First-principles data

crystal, space group, case, method, elastic strain energy [meV per atom], mean in-plane stress σ∥ (positive = tensile) [GPa]
In3Al2AsSb4, R3m, "-1.5% biaxial strain in the (0001) plane, other dimensions held", r2SCAN+D4, 5.671, -2.019